At the r2SCAN+rVV10 level, SrY3Te4 (space group I4/mmm) (substrate: InAs(001)) shows a misfit strain for the best simple lattice match to InAs(001) of 2.8 %, a strain ε of the best symmetry-retaining coincidence lattice with InAs(001) of 2.8 % and a lattice mismatch strain with InAs(001) for the best simple match that retains symmetry of 2.8 %.